Calculated properties

r2SCAN+rVV10 run on MnIn23As7TeSe24 (space group Cm), (112) surface (remark: perhaps lowered by a distortion) finished: surface energy γ = 0.59 J/m²
DFT-r2SCAN run on Mg2IrH5 (space group P4/nmm), (100) surface finished: surface energy γ = 0.66 J/m²
DFT-r2SCAN run on Y₅Si₃C (101̄1) (space group P6₃/mcm, No. 193) (remark: perhaps lowered by a distortion) finished: surface energy γ = 1.13 J/m²
r2SCAN+rVV10 run on Rh₂RuS₄ (0 0 1) (space group C2/m, No. 12) finished: surface energy γ = 1.13 J/m²